optPBE-vdW predicts that Au<sub>5</sub>CuSn<sub>6</sub> (10-10) (space group P-31m, #162) (slab thickness = 12.9 Å) has a density of states N(E) averaged over approximately E<sub>F</sub> ± 0.2 eV of 0.423 states/eV per atom.
rev-vdW-DF2 gives Al<sub>4</sub>CoNi<sub>2</sub> (0001) (space group R-3m, #166) (slab thickness = 6.5 Å) a density of states N(E) averaged over approximately E<sub>F</sub> ± 0.2 eV of 0.276 states/eV per atom.
PBEsol predicts that IrNb (001) (space group P2<sub>1</sub>/m, #11) (slab thickness = 14.6 Å) has a density of states N(E) averaged over approximately E<sub>F</sub> ± 0.2 eV of 0.762 states/eV per atom.
HSE06 predicts that a (110) film of CuGaIrV (ca. 10 Å thick, outermost copper exchanged for gold) (remark: doubtful: a missing or small moment may come from starting with too little spin, or none) has a density of states N(E) averaged over approximately E<sub>F</sub> ± 0.2 eV of 0.474 states/eV per atom.
r²SCAN+SOC predicts that the (100) surface of Mg5In2Ga (space group I4/mmm) (11.1 Å film) (remark: doubtful) has a density of states N(E) averaged over approximately E<sub>F</sub> ± 0.2 eV of 0.436 states/eV per atom.
AM05 predicts that a (110) film of Co<sub>2</sub>Pt (t<sub>film</sub> ≈ 7 Å, surface ∥ parent {100}_cubic, outermost Co → Rh) has a density of states N(E) averaged over approximately E<sub>F</sub> ± 0.2 eV of 1.514 states/eV per atom, a spin polarization ratio near the Fermi energy of -13.60 % and a largest local spin magnetic moment μ<sub>spin</sub> of 1.758 μ_B.
vdW-DF3-opt1 gives Ti3InAl2 (space group P4/mmm) a density of states N(E) averaged over approximately E<sub>F</sub> ± 0.2 eV of 0.866 states/eV per atom.
HSE06 gives the (001) surface of In2Al (space group C2/c) (8.9 Å film) (remark: doubtful) a density of states N(E) averaged over approximately E<sub>F</sub> ± 0.2 eV of 0.358 states/eV per atom.
PBEsol gives AlGa<sub>2</sub>Mn<sub>3</sub> (space group Cmmm, #65) a density of states N(E) averaged over approximately E<sub>F</sub> ± 0.2 eV of 0.500 states/eV per atom, a spin polarization ratio near the Fermi energy of -31.55 % and a largest local spin magnetic moment μ<sub>spin</sub> of 2.436 μ_B.
r2SCAN predicts that Cu<sub>4</sub>Ni<sub>5</sub> (001) (space group I4/mmm, #139) (slab thickness = 7.0 Å) has a density of states N(E) averaged over approximately E<sub>F</sub> ± 0.2 eV of 0.824 states/eV per atom, a spin polarization ratio near the Fermi energy of -65.40 % and a largest local spin magnetic moment μ<sub>spin</sub> of 0.781 μ_B.
PBEsol gives YScPd (space group P-62m) a density of states N(E) averaged over approximately E<sub>F</sub> ± 0.2 eV of 1.191 states/eV per atom.
HSE06+D3(BJ) predicts that a sheet of NbS<sub>2</sub>Te<sub>2</sub>W (space group Cm, #8) (1-layer slab) has a density of states N(E) averaged over approximately E<sub>F</sub> ± 0.2 eV of 0.472 states/eV per atom.
r²SCAN+SOC predicts that Cu<sub>2</sub>Ta (11-20) (space group P6/mmm, #191) (slab thickness = 10.5 Å) has a density of states N(E) averaged over approximately E<sub>F</sub> ± 0.2 eV of 0.707 states/eV per atom.
HSE06 predicts that Au<sub>5</sub>CoIn<sub>4</sub> (010) (space group Cm, #8) (slab thickness = 6.6 Å) has a density of states N(E) averaged over approximately E<sub>F</sub> ± 0.2 eV of 0.351 states/eV per atom, a spin polarization ratio near the Fermi energy of 0.58 % and a largest local spin magnetic moment μ<sub>spin</sub> of 1.999 μ_B.
HSE06 predicts that δ-Al<sub>3</sub>Pd<sub>2</sub> (11-20) (slab thickness = 4.2 Å) has a density of states N(E) averaged over approximately E<sub>F</sub> ± 0.2 eV of 0.495 states/eV per atom.
PBEsol gives S<sub>2</sub>Zr<sub>5</sub> (001) (space group C2/c, #15) (slab thickness = 6.4 Å) a density of states N(E) averaged over approximately E<sub>F</sub> ± 0.2 eV of 0.877 states/eV per atom.
LDA gives the (110) surface of Ti2WRh (space group P4/mmm) (8.7 Å film) a density of states N(E) averaged over approximately E<sub>F</sub> ± 0.2 eV of 1.127 states/eV per atom.
vdW-DF-cx predicts that a (110) film of AlCuMnPt (thickness ≈ 11 Å) has a density of states N(E) averaged over approximately E<sub>F</sub> ± 0.2 eV of 0.450 states/eV per atom, a spin polarization ratio near the Fermi energy of -11.40 % and a largest local spin magnetic moment μ<sub>spin</sub> of 3.926 μ_B.
HSE06 gives CuGa<sub>4</sub>Ni<sub>2</sub>Y (10-10) (space group R-3m, #166) (slab thickness = 4.7 Å) a density of states N(E) averaged over approximately E<sub>F</sub> ± 0.2 eV of 0.235 states/eV per atom.
HSE06 predicts that ordered RuGe<sub>0.5</sub>Si<sub>0.5</sub> (110) (space group Fm-3m, #225) (slab thickness = 6.3 Å) has a density of states N(E) averaged over approximately E<sub>F</sub> ± 0.2 eV of 0.400 states/eV per atom.
HSE06+D3(BJ) gives a sheet of HfTe (space group P4/nmm, #129) (layer count 2) a density of states N(E) averaged over approximately E<sub>F</sub> ± 0.2 eV of 0.581 states/eV per atom.
TM gives Ca<sub>3</sub>Mg<sub>4</sub> (10-10) (space group P6<sub>3</sub>/m, #176) (slab thickness = 8.1 Å) a density of states N(E) averaged over approximately E<sub>F</sub> ± 0.2 eV of 0.884 states/eV per atom.
PBEsol predicts that CoRhSnTi (110) (space group F-43m, #216) (slab thickness = 8.7 Å) (remark: not the ground state) has a density of states N(E) averaged over approximately E<sub>F</sub> ± 0.2 eV of 0.784 states/eV per atom, a spin polarization ratio near the Fermi energy of -0.31 % and a largest local spin magnetic moment μ<sub>spin</sub> of 0.615 μ_B.
BLYP gives NiPt<sub>2</sub>Ta (100) (space group Pmmn, #59) (slab thickness = 8.8 Å) a density of states N(E) averaged over approximately E<sub>F</sub> ± 0.2 eV of 0.620 states/eV per atom.
PBEsol gives a (110) film of HfNbSnTi (ca. 12 Å thick, outermost tin exchanged for aluminum) a density of states N(E) averaged over approximately E<sub>F</sub> ± 0.2 eV of 1.058 states/eV per atom.
r2SCAN gives AgAu<sub>2</sub>Zn<sub>4</sub> (10-11) (space group R-3m, #166) (slab thickness = 11.1 Å) a density of states N(E) averaged over approximately E<sub>F</sub> ± 0.2 eV of 0.292 states/eV per atom.
PBEsol gives Ag<sub>2</sub>Au<sub>4</sub>Pd<sub>5</sub> (010) (space group P-1, #2) (slab thickness = 14.5 Å) a density of states N(E) averaged over approximately E<sub>F</sub> ± 0.2 eV of 0.667 states/eV per atom.
WC gives a (10-10) film of MgIn2As2 (about 10 Å thick (on the ordered crystal's own axes)) (remark: doubtful) a density of states N(E) averaged over approximately E<sub>F</sub> ± 0.2 eV of 0.603 states/eV per atom.
MS-B86bl gives BiMoTi<sub>4</sub> (space group C2/m, #12) a density of states N(E) averaged over approximately E<sub>F</sub> ± 0.2 eV of 0.640 states/eV per atom.
HSEsol predicts that Ca<sub>3</sub>GaIn (space group Cmcm, #63) has a density of states N(E) averaged over approximately E<sub>F</sub> ± 0.2 eV of 0.385 states/eV per atom.
r²SCAN+SOC gives Ga<sub>4</sub>Nb<sub>2</sub>Ti (101) (space group I4/mmm, #139) (slab thickness = 4.2 Å) a density of states N(E) averaged over approximately E<sub>F</sub> ± 0.2 eV of 0.711 states/eV per atom.
PBEsol predicts that Al<sub>2</sub>Ca<sub>3</sub>Si<sub>2</sub> (010) (space group Immm, #71) (slab thickness = 6.7 Å) has a density of states N(E) averaged over approximately E<sub>F</sub> ± 0.2 eV of 0.557 states/eV per atom.